[r²SCAN] TiRhAl5 [P4/mmm, no. 123]: density = 4.25 g/cm³, energy above competing phases = 23 meV/atom, cohesive energy = 4.62 eV/atom, states at Fermi level = 0.36 per eV per atom
[r²SCAN] NiRh3 [I4/mmm, no. 139]: density = 11.67 g/cm³, energy above competing phases = 16 meV/atom, cohesive energy = 5.23 eV/atom, states at Fermi level = 1.05 per eV per atom
[r²SCAN] LaNiSb [P63/mmc, no. 194]: density = 7.42 g/cm³, energy above competing phases = 55 meV/atom, cohesive energy = 4.68 eV/atom, states at Fermi level = 0.34 per eV per atom
[r²SCAN+U] CaFe2WSb(PO4)6 [P1]: density = 3.78 g/cm³, energy above competing phases = 2 meV/atom
[r²SCAN] Ti6Ni17Ge7 [I4mm, no. 107]: density = 8.11 g/cm³, energy above competing phases = 24 meV/atom, cohesive energy = 4.97 eV/atom, states at Fermi level = 0.56 per eV per atom
[r²SCAN] WAs [Pnma, no. 62]: density = 13.16 g/cm³, cohesive energy = 5.39 eV/atom, states at Fermi level = 0.378 per eV per atom
[r²SCAN] Ta6Au3N2 [C2/m, no. 12]: density = 16.68 g/cm³, energy above competing phases = 69 meV/atom, cohesive energy = 6.64 eV/atom, states at Fermi level = 0.62 per eV per atom
[r²SCAN] Li6Sr2PbO6 [R-3, no. 148]: density = 4.79 g/cm³, energy above competing phases = 90 meV/atom, cohesive energy = 4.25 eV/atom
[r²SCAN] LiAlC [R-3m, no. 166]: density = 2.47 g/cm³, energy above competing phases = 6 meV/atom, cohesive energy = 4.49 eV/atom
[r²SCAN] Sc4Hf8Ta4C15 [P2/c, no. 13]: density = 10.73 g/cm³, energy above competing phases = 11 meV/atom, cohesive energy = 7.81 eV/atom, states at Fermi level = 0.20 per eV per atom
[r²SCAN] MoGaGe [Fdd2, no. 43]: density = 8.76 g/cm³, energy above competing phases = 31 meV/atom, cohesive energy = 4.25 eV/atom, states at Fermi level = 0.59 per eV per atom
[r²SCAN+rVV10] Li2Mg5Ti3O5N3F2 [P4mm]: density = 4.00 g/cm³, energy above competing phases = 38 meV/atom, cohesive energy = 5.60 eV/atom, states at Fermi level = 0.12 per eV per atom
[r²SCAN] Ta3AuC2 [P-3m1, no. 164]: density = 15.54 g/cm³, energy above competing phases = 8 meV/atom, cohesive energy = 7.67 eV/atom, states at Fermi level = 0.24 per eV per atom
[r²SCAN] ordered Hf0.2Ti0.8O2 [P42/mnm, no. 136]: density = 5.42 g/cm³, cohesive energy = 6.95 eV/atom
[r²SCAN] Cu29Se16 [P-1, no. 2]: density = 6.35 g/cm³, energy above competing phases = 27 meV/atom, cohesive energy = 3.55 eV/atom, states at Fermi level = 0.28 per eV per atom
[r²SCAN+rVV10] Rb2LiCuMg2Te4 [C222]: density = 4.37 g/cm³, cohesive energy = 3.15 eV/atom